Computed values

Compound  System  Method  Electron affinity (EA) [eV]
silicon diphosphide  Ge replacing P (site 2 of 4) in a sheet, 1 in 32  HISS  5.0